rutile germanium dioxide (P4₂/mnm), (110) slab, thickness t = 9.4 Å / HSE06@PBE / theoretical band gap: 3.0 eV [measured: bulk GeO2 (rutile, P42/mnm): band gap = 4.68 eV]